Calculated properties

| Compound | Space group | Case | Functional | Remark | Result |
|---|---|---|---|---|---|
| ScInSi2O7 | C2, #5 | In-site Pb, 1 of 4 replaced | GGA-PBEsol | - | theoretical widest gap near the Fermi level 2.376 eV; theoretical gap between filled and empty levels 0.144 eV |
| BaCu2PAs | I4mm, #107 | - | PET-MAD-S 1.6 (machine-learned potential) | - | shear modulus (Hill average) 29.43 GPa; Young's modulus (Hill average) 76.66 GPa; elastic constant C11 130.0 GPa; elastic constant C12 28.02 GPa; elastic constant C13 53.01 GPa; elastic constant C33 69.26 GPa |
| ThRh2Si2 | I4/mmm | - | r²SCAN+SOC | doubtful: it includes the strain energy of another functional's geometry | formation energy -1.15 eV per atom |
| GaAl6P7 | Cm, #8 | - | r²SCAN | - | theoretical widest gap near the Fermi level 1.917 eV; theoretical gap between filled and empty levels 1.917 eV |